DFT results

Ni2Be2Cd in I4/mmm, No. 139 / DFT (r2SCAN) / atomic volume 12 A^3/atom
Mo3Co2Be18 in Fd-3m / DFT (r2SCAN) / total magnetic moment per atom 0.0 μB per atom
GdSF in P4/nmm / DFT (r2SCAN) / maximum on-site magnetic moment 6.92 μB / saturation magnetisation μ_0M_s 0.00 T / energy by which FM order is favored over the best competing order -1 meV per magnetic atom
RbCaBrCl2 in P4mm, No. 99 / the RPA on the volume (on PBEsol's orbitals) / RPA equilibrium volume 32.85 A^3/atom
CaPb2Br6 in R-3m, No. 166 / hybrid DFT (HSE06) / calculated smallest direct band-gap energy Eg,dir 3.52 eV
N4H9I3 in R3m, No. 160 / r²SCAN+D4 / mass per unit volume 2.91 g cm⁻³ / energy above the convex hull of competing phases 319 meV per atom
CrBe2 in P63/mmc, No. 194, no spin / DFT (r2SCAN) / mass per unit volume 4.47 g cm⁻³ / cohesive energy of the solid 3.84 eV atom⁻¹ / N(EF) 0.363 per eV per atom; vs experimental value: CrBe2 (P63/mmc): density = 4.34 g/cm³ (X-ray density)
GdMg3Hg4 in Im-3m / DFT (r2SCAN) / total magnetic moment per atom 1.0 μB per atom
GdNb2Mo3H4 in P4/mmm, No. 123 / DFT (r2SCAN) / total magnetic moment per atom 0.7 μB per atom
VCo3 in Fm-3m, No. 225 / DFT (r2SCAN) / ΔEf 0.0 eV atom⁻¹
Rh5B2 in C2/c / DFT (r2SCAN) / mass per unit volume 10.91 g cm⁻³ / energy above the convex hull of competing phases 31 meV per atom / cohesive energy of the solid 5.89 eV atom⁻¹ / N(EF) 0.98 per eV per atom
YScSnI2 in P2/m, No. 10 / DFT (r2SCAN) / mass per unit volume 4.87 g cm⁻³ / energy above the convex hull of competing phases 50 meV per atom / cohesive energy of the solid 3.98 eV atom⁻¹
TaZn3 in Pm-3m, No. 221, no spin / DFT (r2SCAN) / bulk modulus K 146 GPa
NaLaMg4P4 in P2/c, No. 13 / DFT (r2SCAN) / ΔEf -1.0 eV atom⁻¹
Ba2ScReO6 in Fm-3m, No. 225 / DFT (r2SCAN) / ΔEf -3.0 eV atom⁻¹
Tl2LuInSe4 in I-42m, No. 121 / hybrid DFT (HSE06) / calculated smallest direct band-gap energy Eg,dir 1.35 eV